* Ti$_2$MoCu (Fm$\bar{3}$m), neutral copper monovacancy, supercell of 32 atoms: DFT-LDA DOS within ~0.4 eV of E$_F$ 0.814 states/eV per atom
* ScAgSe$_2$ (10$\bar{1}$0) (P$\bar{3}$m1), 10.0-Å-thick slab: r2SCAN meta-GGA ionization potential (IP) 5.57 eV
* IrCuO$_3$ (C2/m): DFT-LDA (remark: doubtful: it includes the strain energy of another functional's geometry) formation energy -0.93 eV per atom
* pseudobrookite-type dialuminium titanium pentaoxide, iridium substitutional on aluminum, on 1 of 12 sublattice sites: BEEF-vdW (remark: doubtful: it includes the strain energy of another functional's geometry) ΔE$_{sub}$ 7.63 eV
* TiNi$_3$Si$_4$ (Pm), neutral titanium self-interstitial, pure-element reservoirs, 32-atom supercell: PET-OMat-S (machine-learned potential) (remark: doubtful: a label or description may not fit the structure that was computed) formation energy -0.61 eV
* CsKAgSb (Ama2): r2SCAN meta-GGA computed max. energy gap near E$_F$ 1.567 eV, computed HOMO-LUMO energy gap ΔE$_{HL}$ 1.567 eV
* AuAsTe (Pca21), sheet, 1 layer: HSE06+D3 conduction band minimum below the vacuum level 3.97 eV
* bismuth oxysulphide (100) (Pnnm), 3.8-Å-thick slab: DFT (PBEsol) conduction band minimum below the vacuum level 3.37 eV
* Pd$_5$Al$_2$ (001) (C2/c), 3.6-Å-thick slab: r2SCAN+SOC workfunction 4.38 eV
* NaY$_3$SiS$_7$ (P6$_3$), neutral sodium self-interstitial, supercell of 24 atoms: HSE06 hybrid DFT maximum change in position of a host atom 0.710 Å
* In3AlN3P (Cm), (010) surface, 7.1 Å film: DFT (PBEsol) conduction band minimum below the vacuum level 4.04 eV
* L12 FePt$_3$ (Pm$\bar{3}$m), silicon substitutional on iron, on 1 of 8 sublattice sites: TM (remark: not the ground state; doubtful: it includes the strain energy of another functional's geometry) ΔE$_{sub}$ -0.62 eV
* Ca$_4$Mg$_2$As$_2$BiSb (Cm): evGW@r2SCAN computed bandgap 2.05 eV
* SnZnSe$_2$ (Pmmn): HSE06 hybrid DFT computed max. energy gap near E$_F$ 0.520 eV, computed HOMO-LUMO energy gap ΔE$_{HL}$ 0.520 eV
* Ag$_2$GaS$_3$ (Cc): r2SCAN meta-GGA DOS within ~0.4 eV of E$_F$ 0.515 states/eV per atom
* KPrO$_2$ (11$\bar{2}$0) (R$\bar{3}$m), 3.6-Å-thick slab: r2SCAN meta-GGA specific surface energy 0.64 J/m2
* Ti$_4$O$_5$ (I4/m), tin substitutional on titanium, on 1 of 16 sublattice sites: r2SCAN meta-GGA ΔE$_{sub}$ 6.18 eV
* mercury chromite (I4$_1$/amd), neutral mercury monovacancy, supercell of 28 atoms: PBEsol+DMFT largest persistent d-electron local moment in the paramagnet 2.931 μ_B, maximum instantaneous local moment of a d shell 3.074 μ_B
* TaRhCoZn (F$\bar{4}$3m): DFT (PBEsol) a-axis length 6.001 Å, crystallographic density D$_x$ 12.54 g/cm³, ⟨d$_{NN}$⟩ 2.599 Å, shortest interatomic distance 2.599 Å
* Ta$_2$RuNiSn$_2$ (110) (I$\bar{4}$2d), 6.4-Å-thick slab: DFT (PBEsol) workfunction 4.60 eV
* beta-PbO2 (P42/mnm), (100) surface, 7.5 Å film: GW (G₀W₀@r2SCAN) computed smallest direct gap 1.810 eV
* TaMnPt$_2$ (100) (I4/mmm), 3.9-Å-thick slab: HSE03 DOS spin polarization near E$_F$ 1.88 %, largest single-site spin moment (m$_{max}$) 4.553 μ_B
* ZrSnS$_4$ (Pmn2$_1$), 2D slab, 2-layer-thick film: HLE17 CBM effective mass 0.38 m_e
* Zr$_3$Zn$_4$Se (I4/mcm), phosphorus substitutional on selenium, on 1 of 4 sublattice sites: HSE06 hybrid DFT DOS within ~0.4 eV of E$_F$ 0.402 states/eV per atom
* Ca$_5$PdAu$_4$ (P4/mmm): vdW-DF3-opt1 (remark: doubtful) DOS within ~0.2 eV of E$_F$ 0.608 states/eV per atom
* Ru$_4$Ir$_4$Co (110) (I4/mmm), 11.3-Å-thick slab: vdW-DF2 DOS within ~0.2 eV of E$_F$ 1.251 states/eV per atom
* Sr$_4$Ag$_3$AuBi$_4$ (P$\bar{4}$3m): HSE06 hybrid DFT B$_0$ 42 GPa
* MgCu$_2$SnTe$_4$ (P$\bar{4}$2m), iodine substitutional on tellurium, on 1 of 16 sublattice sites: v2-sregTM (remark: doubtful: the average over energy may be far from the value at the Fermi level itself, and can even change the other way) DOS within ~0.4 eV of E$_F$ 0.165 states/eV per atom
* PdAgZn$_2$ (110) (Fm$\bar{3}$m), 10.8-Å-thick slab: rev-vdW-DF2 (remark: doubtful: it includes the strain energy of another functional's geometry) specific surface energy 1.17 J/m2
* gallium orthovanadate (001) (C2/m), 12.4-Å-thick slab: r2SCAN+D3(BJ)-ATM ionization potential (IP) 7.25 eV
* NbRuNiAl (F-43m), (110) surface, 6.4 Å film: DFT-LDA DOS within ~0.2 eV of E$_F$ 0.726 states/eV per atom
* PtZn$_3$ (100) (Pmmn), 4.4-Å-thick slab: r2SCAN+SOC computed bandgap 0.00 eV